Te₂Se(1 0 0) surface in C2 (18.0 Å slab) was studied in LDA+SOC, where its ionization energy equals 4.73 eV.